Simulation summary

Formula & Symmetry & Functional & Result \\
\hline
tetragonal BaPt₂Cu₄ & I4/mmm & DFT (r2SCAN) & density 11.40 g/cm³; mean distance to the nearest neighbour 2.579 Å; lattice constant a 6.466 Å; lattice constant c 5.445 Å; mean distance from the Cu site to its 11 nearest neighbours 2.813 Å \\
tetragonal ordered Sr₀.₅Ca₀.₅SnN₂ & P4mm & hybrid DFT (HSE06) & density 5.448 g/cm³; mean distance to the nearest neighbour 2.137 Å; lattice constant a 3.925 Å; lattice constant c 8.332 Å; mean distance from the Sn site to its 5 nearest neighbours 2.128 Å \\